Computed values

When Br replacing S (site 1 of 2) in ordered ScSe$_{0.25}$S$_{0.75}$ in Cmmm, orthorhombic (1 in 12) is calculated with r2SCAN+SOC, the DOS near E$_{F}$ (about ±0.4 eV) is 0.532 states/eV per atom.
When Al5Ga3P2Sb6 in Pm is calculated with r2SCAN, the V/N is 27.0 Å³/atom.
When Ag1 Ca1 Pt4 in F-43m, cubic is calculated with rev-vdW-DF2, the DOS near E$_{F}$ (about ±0.4 eV) is 0.541 states/eV per atom.
We ran PBEsol on the (010) surface of CsAuClF2 in C2/m (9.8 Å film) and found that its surface energy σ is 0.13 J/m².